First-principles data

GGA-PBE gives a neutral Sn vacancy (VSn) in Sn₂CSi₅ [Cmm2] (32-atom cell, from the pure elements) (remark: doubtful: it includes the strain energy of another functional's geometry) a formation energy of 0.83 eV. GGA-PBE predicts that a neutral Ag vacancy (VAg) in W₃Ag [P2/m] (24-atom cell) has a mean radial shift ⟨Δr⟩ of the defect's first neighbours (negative if inward) of -0.052 angstrom and a largest host-atom relaxation distance of 0.214 angstrom. GGA-PBEsol gives a Hg-for-In substitution (HgIn) (next to 3 As and 1 P) in InGaPAs [P3m1] (1 in 8) a substitution energy E_sub of 0.88 eV. mBJ predicts that MgZnSe2 [P-4m2] has a hole conductivity effective mass (directional harmonic mean) of 0.545 m_0.